Simulation summary

magnesium lead iodide (MgPb2I6) in C2/m | r2SCAN+D3(BJ) | E_f: -1.14 eV per atom
InSbS3 in Cmc21 | r2SCAN+D3(BJ)-ATM | effective mass of electrons: 0.37 m_0
Al2PAs in R-3m | N12-SX | calculated band-gap energy: 1.00 eV
copper nickel oxide (CuNiO2) in C2/m, (001) biaxial strain, ε = -1% | PET-OMat-S (machine-learned potential) | E_strain: 1.702 meV per atom | average in-plane stress (tensile positive): -2.750 GPa
Ti2Sn3S7Se3 in P3m1, -1.5% uniaxial strain along [11-20] | rVV10 | uniaxial stress (tension positive): -1.597 GPa
rock-salt LiCl in Fm-3m | DFT-PBEsol | arithmetic mean of the Voigt and Reuss shear moduli: 23.74 GPa | VRH-averaged elastic modulus E: 58.14 GPa | stiffness matrix element C11: 63.60 GPa | stiffness matrix element C12: 20.96 GPa | stiffness matrix element C44: 25.51 GPa [lab value: shear modulus 20.04 GPa (rock salt, 300 K, Hill average of single-crystal constants, ultrasonic pulse), Young's modulus 47.97 GPa (NaCl structure, polycrystal, 298 K, Voigt-Reuss-Hill average of single-crystal constants, from single-crystal elastic constants), C11 49.4 GPa (single crystal, 300 K), C12 22.8 GPa (NaCl structure, single crystal, 298 K, adiabatic, ultrasonic), C44 24.9 GPa (rock salt, single crystal)]
Al5N2P3 in Imm2, cell parameters taken from Al5N2As3 | GW (G₀W₀@r2SCAN) | calculated direct gap E_g,dir: 1.196 eV
MnSiO3 in R-3, -0.8% biaxial strain in the (0001) plane | MACE-MPA-0 (machine-learned potential) | E_strain: 1.733 meV per atom | average in-plane stress (tensile positive): -3.488 GPa
iron nickel telluride (FeNi5Te6) in R-3 | DFT-r2SCAN (remark: doubtful) | electronic density of states near the Fermi level (within about 0.4 eV): 0.579 states/eV per atom | near-E_F spin polarization: -5.93 % | highest Gamma-point phonon wavenumber of the calculated cell: 183.2 cm⁻¹ | largest single-site spin moment (m_max): 3.040 Bohr magnetons | energy of mixing ΔE_mix (reference states: FeTe and NiTe, both in space group P63/mmc): 1.698 meV per atom
ZnGeO3 ilmenite, (0001) biaxial strain, ε = -2.4% | DFT-r2SCAN | out-of-plane strain normal to (0001): 1.836 %
BaGa5 intermetallic in P6/mmm | DFT-r2SCAN | volume: 22.4 A^3/atom
PtB2O4 in C2/c | DFT-HSE06 | calculated direct gap E_g,dir: 1.008 eV
ordered Cd0.5Hg0.5S in I-42d, (100) biaxial strain, ε = +0.5% | DFT-HSE06 | unit-cell parameter c: 11.88 Å | crystal density: 6.069 g/cc | ⟨d_NN⟩: 2.555 Å | shortest S–X distance (X in the first shell): 2.551 Å | longest S bond length in the first coordination shell: 2.567 Å | out-of-plane strain normal to (100): -0.726 %
Mg3Zn4S5Se2 in R3m, under +3.6% shear between [0001] and [11-20] | DFT-r2SCAN | E_strain: 1.715 meV per atom | shear component of the stress tensor: 0.698 GPa
tantalum zirconium nitride (TaZrN2) in P-62m, cell parameters taken from TaNbN2 | DFT-PBEsol | phonon-limited in-plane resistivity ρ_ab at 300 K: 14.17 uOhm cm | e-ph resistivity at 300 K (I ∥ c): 27.23 uOhm cm | electron-phonon mass enhancement parameter λ: 0.349 | conduction-electron mean free path at 300 K: 6.888 nm
barium silver aluminum silicide (BaAgAl2Si) in Imm2, cell parameters taken from BaMgAl2Si | DFT-r2SCAN (remark: doubtful) | orientationally averaged unscreened plasma frequency: 3.908 eV | orientationally averaged ρλ figure of merit: 22.92 10⁻¹⁶ Ω m²
HfPtSi in F-43m | DFT-r2SCAN | effective mass of electrons: 1.06 m_0
barium bromide (Ba2Br5) in Ibam | DFT-r2SCAN | volume: 33.2 A^3/atom
strontium gold copper germanide (SrAuCuGe2) in I-4m2 | DFT-HSE06 | E_f: -0.43 eV per atom
MnFePd intermetallic in I4mm | EV93 (remark: not the ground state) | calculated band-gap energy: 0.00 eV
SnGe3SeTe3 in Pm, -1.5% biaxial (001) strain at constant perpendicular cell length | r2SCAN+rVV10 | ⟨d_NN⟩: 2.693 Å | shortest Ge–X distance (X in the first shell): 2.516 Å | longest Ge bond length in the first coordination shell: 2.805 Å
AgCuIn2Te4 in I-4 | PET-MAD-S 1.6 (machine-learned potential) | isotropic average of the lattice thermal conductivity tensor at 300 K: 3.354 W m-1 K-1 | κ_L (⊥ c, 300 K): 3.373 W m-1 K-1 | c-axis κ_lat at 300 K: 3.316 W m-1 K-1 | average lattice thermal conductivity of the isotopically pure crystal at 300 K: 3.372 W m-1 K-1
Ta2NbAsP2 in Amm2, under uniaxial strain of -2% in the [001] direction | DFT-PBEsol | electronic density of states near the Fermi level (within about 0.2 eV): 0.158 states/eV per atom | E_strain: 4.407 meV per atom | uniaxial stress (tension positive): -4.362 GPa
LaNb2Ir2 intermetallic in Fmmm | DFT-r2SCAN | calculated band-gap energy: 0.00 eV
BaSrTiNbO6 in F-43m, cell parameters taken from BaSrZrNbO6 | DFT-r2SCAN | ρ(300 K): 40.1 uOhm cm
LuCuSn intermetallic in P63mc | DFT-PBEsol | E_f: -0.59 eV per atom
barium magnesium sulfide (BaMg2S3) in P-3m1 | OFR2 | effective mass of electrons: 0.50 m_0
GaAl4As2N3 in C2 | DFT-PBEsol | wavenumber of the lowest-lying optical phonon at the Brillouin zone centre (negative if imaginary): 128.5 cm⁻¹
MnPd2PtO6 in Cmmm, +0.75% biaxial strain in the (001) plane | DFT-PBEsol (remark: doubtful) | wavenumber of the lowest-lying optical phonon at the Brillouin zone centre (negative if imaginary): -81.95 cm⁻¹
cadmium mercury zinc selenide (Cd2HgZnSe4) in I-4 | DFT-r2SCAN | effective mass of electrons: 0.07 m_0
KLi2SbS4 in I-42m | DFT-r2SCAN | volume: 24.0 A^3/atom
Cu3Ni intermetallic in P63/mmc, cell parameters taken from Cu3Al | DFT-PBEsol | ρ(300 K): 4.7 uOhm cm [lab value: unstrained Cu0.75Ni0.25 (alloy, Fm-3m): resistivity 30.6 μΩ cm (polycrystal, 293 K, annealed, nominal composition)]